According to DFT-r2SCAN, a magnesium atom occupying a silver lattice site in Ag₂GeSTe₂ (Cm) (1 in 12) has an a-axis length of 7.361 Å, a unit-cell parameter b of 13.11 Å, a lattice parameter c of 6.997 Å, an average distance from the dopant site to its 4 nearest neighbors of 2.729 Å and a volume change per atom of 0.601 %.

At the PBEsol+DMFT level, Ca4Co4SiGeN2 (C2/m) shows a largest persistent d-electron local moment in the paramagnet of 0.228 μ_B, a maximum instantaneous local moment of a d shell of 1.420 μ_B and a mass enhancement factor of 1.428.

According to DFT-r2SCAN, a neutral Fe-on-Co antisite (site 3 of 3) in Fe13Co3 (P4/mmm) (32-atom cell, Fe-rich) has an E_f of 0.08 eV.

At the DFT-HSE06 level, an antimony atom occupying a selenium lattice site (next to 4 Ag and 2 Bi) in Ag₃BiSe₄ (C2/m) (1 in 16) shows an electronic DOS in a window of about ±0.4 eV centered on the Fermi energy of 0.301 states/eV per atom.

According to DFT-r2SCAN, Sc substituting for Hf (site 2 of 3) in Hf5Ru6Sn (Immm) (10% Sc) has an a-axis length of 4.548 Å, a unit-cell parameter b of 6.447 Å, a lattice parameter c of 13.66 Å, an average distance from the dopant site to its 8 nearest neighbors of 2.812 Å and a volume change per atom of -0.401 %.

According to DFT-PBEsol, Ca₃AgGa₃Sn₂ (P6̄2m) has an elastic stiffness constant C33 of 106.9 GPa, an elastic stiffness constant C44 of 41.86 GPa, a Hill-averaged Poisson ratio of 0.235, a longitudinal sound velocity v_l (polycrystalline) of 4.275 km s⁻¹, a S-wave velocity of the polycrystalline material of 2.515 km s⁻¹ and a Debye temperature Θ_D from the average sound velocity of 292.4 K.

At the HSEsol level, NbFeS₅ (P2₁/m) (remark: doubtful: the cell's symmetry or starting geometry may have kept it from a lower structure) shows a magnetic moment per atom of 0.17 μB/atom.

At the DFT-PBEsol level, Cu₂Al (P3̄m1) shows an average volume per atom of 12.3 Å³ per atom.

According to MACE-MPA-0 (machine-learned potential), BaScCuTe₂Se (Cmc2₁) has a formation energy per atom of -1.28 eV per atom.

At the DFT-HSE06 level, Pb₄GeTe₅ (I4) shows a formation energy per atom of -0.37 eV per atom.

At the r2SCAN+SOC level, neutral hydrogen at an interstitial site in Nb₃C₂ (R3̄c) (40-atom cell) shows an electronic DOS in a window of about ±0.4 eV centered on the Fermi energy of 0.411 states/eV per atom.

At the DFT-HSE06 level, the Mn₂HfWO₈ (010) surface (Cmmm) (3.5 Å film) (remark: not the ground state) shows a magnetic moment per atom of 0.67 μB/atom.